Simulation summary

| Compound | System | Theory | Remark | Result |
|---|---|---|---|---|
| gas-phase bond fission of BH(NH2)2 yielding B(NH2)2 + H | - | ωB97M-V//ωB97X-D3(BJ) | not checked against measurements | BDE at 0 K 4.62 eV |
| clean ruthenium (0001) surface | reaction Ru(cymene)(chd) → Ru(cymene)* + chd* (Ru(cymene)(chd) = (1,3-cyclohexadiene)(p-cymene)ruthenium) at a full inhibitor layer of butanethiol (bound by BuSH → C4H9S* + ½ H2; 5.7 per nm²), less one molecule per cell,, 1.57 nm² slab cell, gas phase at 10 Pa | transition-state theory on r2SCAN+rVV10 | not checked against measurements; from a constrained structure, not a true saddle; with estimated vibrations | log10 A (s⁻¹), reaction from the adsorbed state, 250 °C 12.3; log10 of the rate constant from the adsorbed state in s⁻¹ at 250 °C -43.6 |
| amorphous In-Ga oxide (In:Ga = 1:1) | O atom (neighbours Ga at 1.90 Å (which has 4 O), Ga at 1.92 Å (5 O), In at 2.07 Å (5 O)), defect-free, quenched sample 1 | r2SCAN | not checked against measurements; a learned potential made the glass | initial-state O 1s core-level binding energy shift relative to the O average in the defect-free film -0.07 eV |
| gaseous MoMe5 | name: pentamethylmolybdenum | ωB97X-D3(BJ) | - | zero point energy (ZPE) 4.860 eV |
| Rh(CH3)(CO)2 adsorbed on the Al/Rh-terminated RhAl(110) surface | - | optB88-vdW//rev-vdW-DF2 | the same calculation in rev-vdW-DF2 missed its lab check | formation energy (reference phases: Rh(s), CH4(g), H2O(g), H2(g)) 2.97 eV |
| a-GeS2 | reaction Ge-S + H2O → Ge-OH + H-S of one molecule with one Ge-S bond, at one 2.14 Å bond picked for a low transition state and for a low product, with the attacked Ge bonded to 3 S, and the leaving S to 2 Ge at an angle of 100° to the bond, before the molecule comes | r2SCAN+rVV10 | a learned potential made the glass | QTAIM charge of the attacked Ge center 1.31 e; AIM charge on the departing sulfur atom -0.66 e |
| 4-layer stack of H-MoTe2 in AbA CaC AcA CaC stacking | stacking sequence read from the bottom up, capital letters denote anions | rev-vdW-DF2 with spin-orbit coupling | not checked against measurements | average electrostatic potential at the atoms of layer 2 relative to those of layer 1 (layers numbered from the bottom) 63.4 mV; average electrostatic potential at the atoms of layer 3 relative to those of layer 2 (layers numbered from the bottom) 1.8 mV; average electrostatic potential at the atoms of layer 4 relative to those of layer 3 (layers numbered from the bottom) -8.2 mV |
| Al(C2H5)3(ads) → Al(C2H5)2(ads) + C2H5(ads) on mixed-terminated (Al/Ir) IrAl(110) | - | harmonic transition-state theory on optB88-vdW//rev-vdW-DF2 | the same calculation in rev-vdW-DF2 missed its lab check on barriers; it probably has a faster way to split; no saddle, as the path falls straight to the products | log10 k_b (s⁻¹ per site, unit coverages) at 300 °C 9.7; common logarithm of the reaction probability per molecule striking the surface from the gas at 300 °C 0.0 |
| product complex of the gas-phase protolysis MoH2Cp2 + N2H4 → MoH(NH2NH)Cp2 + H2 | S = 0 | PBE0-D3(BJ)//ωB97X-D3(BJ) | not checked against measurements | enthalpy minus the summed enthalpies of the isolated reactants, all at 298 K 164.7 kJ mol⁻¹ |
| dried amorphous SiO2 surface exposing strained Si sites (free OH density 1.4 nm⁻²) | reaction RuO4 → RuO3* + O* (opening one of the surface's Si-O bonds), cell footprint 1.45 nm² | HSE06-D3(BJ)//r2SCAN+rVV10 | not checked against measurements; one patch of a glass that a learned potential made; the slab has a lower form | E(adsorbed products) − E(separated reactants), with the surface annealed -1.17 eV |
| disordered RuO2 layer on Ru(0001), with 3.8 OH per nm² (a model of ruthenium's native oxide) | reaction OH* + H2 → H* + H2O, 1.57 nm² cell, gas at 10 Pa | transition-state theory on r2SCAN+rVV10 | not checked against measurements; one patch of a glass that a learned potential made | E_A (Arrhenius) for volatile product desorption at 250 °C 1.17 eV; log10 of the product desorption prefactor in s⁻¹ (250 °C) 16.9; base-10 logarithm of the product desorption rate constant in s⁻¹ at 250 °C 5.6 |
| bare monoclinic ZrO2(-111) | ordered monolayer of the thiol C8H18S (R-SH → RS* + H*, R = octyl, H* on a surface anion), 4.51 molecules per nm², 2 per cell | optB88-vdW on rev-vdW-DF2 geometries | not checked against measurements; protons moved, so the layer isn't quite the equation's product | reaction energy per molecule relative to the uncoated surface and gas-phase molecules (negative = favorable) -2.00 eV |
| the gas-phase dissociative electron attachment e⁻ + RuO2(OH) → RuO2⁻ + OH | - | B2GP-PLYP-D3(BJ)//ωB97X-D3(BJ) | not checked against measurements | reaction threshold energy from thermochemistry at 0 K 1.21 eV |
| a-InGaZnO4 (6.9 OH/nm²) | surface In atom (bonded to 5 O, and to Cl of the adsorbate; 1.2 Å below the adsorbate-free surface's top heavy atom) beside reacted TaCl5 (split into Cl4Ta (on In and O) and Cl (on Ga)), 0.86 nm⁻² coverage | r2SCAN+rVV10 | one small patch, and a learned potential made the glass; the surface is metastable, as it has a lower form; other products may be lower | shortest In-O bond distance 2.07 Å; longest In–O bond 2.26 Å; In–Cl(ads) bond length 2.67 Å |
| columnar-ordered Sc-substituted wurtzite AlN (Sc on 50% of cation sites, filled columns parallel to the c axis) | stress-free conditions, Al24Sc24N48 computational cell, concerted polarization reversal of the whole cell via the layered hexagonal geometry | r2SCAN+rVV10 | - | P_s along c (ΔP/2) 88.1 μC cm⁻²; mean anion displacement relative to the cations 0.853 Å; effective charge of an anion over its travel -3.10 e |
| the transition state of the gas-phase protolysis Pt(CH3)2(cod) + CH3OH → Pt(CH3O)(CH3)(cod) + CH4 | singlet path; cod: 1,5-cyclooctadiene | ωB97X-D3(BJ) | - | imaginary frequency magnitude 1362 1/cm; Hirshfeld group charge Q of the atoms originating from the first reactant 0.19 e |